Compound	Space group	System	Method	Remark	Surface energy per unit area [J m⁻²]	measured
hexagonal AlVC2(10-10) surface	P6_3mc, hexagonal	14.3 Å film	DFT (LDA)	doubtful: it includes the strain energy of another functional's geometry	2.16	-
trigonal MgHg2S3(11-20) surface	P3m1, trigonal	8.2 Å film	PBEsol+D3(BJ)	doubtful: it includes the strain energy of another functional's geometry	0.63	-
In2GaAsSb2	Imm2	(010) surface, 19.9 Å film	MACE-MPA-0 (machine-learned potential)	-	0.38	-
orthorhombic YAl2N3(110) surface	Cmc2_1, orthorhombic	10.0 Å film	DFT (LDA)	doubtful: it includes the strain energy of another functional's geometry	1.93	-
trigonal CaMn2P2(11-20) surface	P-3m1, trigonal	7.5 Å film	DFT-PBE	doubtful: it includes the strain energy of another functional's geometry	1.28	-
NiCo2SiGe	P-6m2	(11-20) surface, 7.6 Å film	DFT-PBE	-	1.62	-
rhombohedral In5As3Sb2(11-20) surface	R3m, rhombohedral	4.4 Å film	DFT-PBEsol	-	0.39	-
tetragonal ScBSe3(100) surface	I-4m2, tetragonal	3.6 Å film	PET-MAD-S 1.6 (machine-learned potential)	-	0.34	-
scheelite-type PbWO4(001) surface	I4_1/a, tetragonal	12.3 Å film	DFT-PBE	-	0.23	-
orthorhombic PdNiSi2(100) surface	Pmn2_1, orthorhombic	10.2 Å film	DFT-PBEsol	-	1.80	-
orthorhombic MgCdZnO3(100) surface	Imm2, orthorhombic	8.3 Å film	DFT-PBEsol	-	1.07	-
monoclinic SnGeO4(001) surface	P2_1/c, monoclinic	7.4 Å film	SevenNet-0 (machine-learned potential)	-	1.16	-
orthorhombic Pb3S2Se(010) surface	Immm, orthorhombic	6.0 Å film	PET-MAD-S 1.6 (machine-learned potential)	-	0.14	-
orthorhombic FeNiB2(010) surface	Pmc2_1, orthorhombic	7.8 Å film	DFT-PBEsol	doubtful	3.15	-
tetragonal Li4RhH4(001) surface	I4/m, tetragonal	8.0 Å film	PET-MAD-S 1.6 (machine-learned potential)	-	0.64	-
monoclinic GaAlB2N4(010) surface	Cm, monoclinic	5.7 Å film	PET-OMat-S+D3(BJ) (machine-learned potential)	-	1.55	-
rhombohedral SnPbSTe(11-20) surface	R3m, rhombohedral	6.6 Å film	MACE-MPA-0 (machine-learned potential)	-	0.32	-
orthorhombic MoFe2B4(001) surface	Immm, orthorhombic	12.5 Å film	DFT-PBEsol	-	2.74	-
wurtzite ZnSe	P63mc	(10-10) surface, 3.5 Å film	DFT-PBEsol	doubtful: it includes the strain energy of another functional's geometry	0.31	ZnSe (F-43m): surface energy = 0.6 J/m² ((110) face, fracture energy, fracture experiments)
tetragonal Sc4InN5(001) surface	I4/m, tetragonal	6.8 Å film	DFT-PBEsol	-	1.25	-
rhombohedral AlInN2(11-20) surface	R-3m, rhombohedral	4.6 Å film	DFT (LDA)	-	2.37	-
β-ZrSi(110) surface	Cmcm, orthorhombic	14.0 Å film	MACE-MPA-0 (machine-learned potential)	-	2.19	-
monoclinic Ge2SeTe(010) surface	Cm, monoclinic	10.1 Å film	WC	doubtful: it includes the strain energy of another functional's geometry	0.49	-
orthorhombic NiSi(001) surface	Pnma, orthorhombic	11.1 Å film	PET-OMat-S (machine-learned potential)	-	1.81	-
cubic NbO(110) surface	Pm-3m, cubic	9.9 Å film	MACE-MPA-0 (machine-learned potential)	-	2.09	-
HfZrAs4	Pmn21	(100) surface, 5.5 Å film	DFT (LDA)	-	1.58	-
tetragonal YRh2Si2(100) surface	I4/mmm, tetragonal	8.0 Å film	DFT (LDA)	doubtful: it includes the strain energy of another functional's geometry	2.37	-
ScNi2Si2	I4/mmm	(100) surface, 3.8 Å film	DFT-PBE	-	1.76	-
tetragonal ZrCuSiAs(100) surface	P4/nmm, tetragonal	9.1 Å film	PET-MAD-S 1.6 (machine-learned potential)	-	1.77	-
Ta2NbSi6	C222	(001) surface, 6.6 Å film	rev-vdW-DF2	doubtful: it includes the strain energy of another functional's geometry	2.65	-
rhombohedral ScGaO3(11-20) surface	R3c, rhombohedral	10.3 Å film	DFT-PBEsol	-	1.37	-
cubic In(111) surface	Im-3m, cubic	6.4 Å film	DFT (LDA)	doubtful: it includes the strain energy of another functional's geometry	0.53	In (I4/mmm): mean surface energy = 0.63 J/m² (generally measured just below the melting point)